DFT (r2SCAN) gives CaPd2SiP [I4mm, tetragonal] an elastic tensor component C33 of 196.8 GPa, an elastic tensor component C44 of 59.26 GPa, a Poisson's ratio (Voigt–Reuss–Hill average) of 0.327, a longitudinal wave speed c_L in a polycrystal of 5.480 km/s, a v_t (polycrystal) of 2.778 km/s and a θ_D from elastic constants of 360.8 K.
DFT-PBEsol predicts that V5Cr4 [I4/mmm] has an elastic tensor component C33 of 402.9 GPa, an elastic tensor component C44 of 31.59 GPa, a Poisson's ratio (Voigt–Reuss–Hill average) of 0.390, a longitudinal wave speed c_L in a polycrystal of 6.563 km/s, a v_t (polycrystal) of 2.788 km/s and a θ_D from elastic constants of 409.3 K.
DFT-PBEsol predicts that Pd4Ni [I4/mmm, tetragonal] has an elastic tensor component C33 of 249.2 GPa, an elastic tensor component C44 of 104.2 GPa, a maximum local spin moment of 0.888 μB, a Poisson's ratio (Voigt–Reuss–Hill average) of 0.346, a longitudinal wave speed c_L in a polycrystal of 5.055 km/s and a v_t (polycrystal) of 2.452 km/s.
DFT-PBEsol gives BaLa2Se3 [P-3m1, trigonal] an elastic tensor component C33 of 91.39 GPa, an elastic tensor component C44 of 51.67 GPa, a Poisson's ratio (Voigt–Reuss–Hill average) of 0.281, a longitudinal wave speed c_L in a polycrystal of 4.144 km/s, a v_t (polycrystal) of 2.288 km/s and a θ_D from elastic constants of 245.9 K.
r2SCAN+rVV10 predicts that Bi8Te3 [R-3m] has an elastic tensor component C33 of 37.96 GPa, an elastic tensor component C44 of 25.42 GPa and a Poisson's ratio (Voigt–Reuss–Hill average) of 0.266.
DFT-PBEsol predicts that Nb2Co3Sn [P63/mmc, hexagonal] has an elastic tensor component C33 of 360.6 GPa, an elastic tensor component C44 of 61.52 GPa, a Poisson's ratio (Voigt–Reuss–Hill average) of 0.337, a longitudinal wave speed c_L in a polycrystal of 5.837 km/s, a v_t (polycrystal) of 2.896 km/s and a θ_D from elastic constants of 402.6 K.
DFT-PBEsol gives Y2ScIn2 [P4/mbm, tetragonal] an elastic tensor component C33 of 92.40 GPa, an elastic tensor component C44 of 53.90 GPa, a Poisson's ratio (Voigt–Reuss–Hill average) of 0.230, a longitudinal wave speed c_L in a polycrystal of 4.645 km/s, a v_t (polycrystal) of 2.749 km/s and a θ_D from elastic constants of 304.4 K.
DFT-PBEsol gives Nb4VRu [P4/mmm, tetragonal] an elastic tensor component C33 of 319.3 GPa, an elastic tensor component C44 of 41.88 GPa, a Poisson's ratio (Voigt–Reuss–Hill average) of 0.383, a longitudinal wave speed c_L in a polycrystal of 5.572 km/s, a v_t (polycrystal) of 2.424 km/s and a θ_D from elastic constants of 323.0 K.
DFT-PBEsol gives PtNi2CuAl2 [P4mm] an elastic tensor component C33 of 223.5 GPa, an elastic tensor component C44 of 127.6 GPa and a Poisson's ratio (Voigt–Reuss–Hill average) of 0.355.
DFT-PBEsol gives Ba2RhAuN [P4/mmm, tetragonal] an elastic tensor component C33 of 271.0 GPa, an elastic tensor component C44 of 18.88 GPa, a Poisson's ratio (Voigt–Reuss–Hill average) of 0.306, a longitudinal wave speed c_L in a polycrystal of 3.661 km/s, a v_t (polycrystal) of 1.935 km/s and a θ_D from elastic constants of 223.4 K.
DFT-PBEsol predicts that W4Pt5Cu [P4/mmm, tetragonal] has an elastic tensor component C33 of 435.7 GPa, an elastic tensor component C44 of 172.9 GPa, a Poisson's ratio (Voigt–Reuss–Hill average) of 0.286, a longitudinal wave speed c_L in a polycrystal of 4.958 km/s, a v_t (polycrystal) of 2.714 km/s and a θ_D from elastic constants of 367.5 K.
DFT (r2SCAN) predicts that CsRu2P2 [I4/mmm, tetragonal] has an elastic tensor component C33 of 59.49 GPa, an elastic tensor component C44 of 20.56 GPa, a Poisson's ratio (Voigt–Reuss–Hill average) of 0.253, a longitudinal wave speed c_L in a polycrystal of 4.256 km/s, a v_t (polycrystal) of 2.447 km/s and a θ_D from elastic constants of 284.8 K.